formula, space group, theory, mean bond length between the Ru site and its 6 nearest neighbours [angstrom]
Pt3RuSi8Ti4, #6, DFT (PBE), 2.465
N2RuW, #9, DFT (PBEsol), 2.266
GePt5RuSi5, #6, DFT (PBE), 2.464
CNRuTi, #8, DFT (PBEsol), 2.141
Pt2RuTe6, #12, DFT (PBE), 2.661
Ru3Te5Se, Cm, DFT (PBE), 2.641
IrCo2RuSi4, Pm, DFT (PBEsol), 2.413
CN2RuTa2, #8, DFT (PBE), 2.295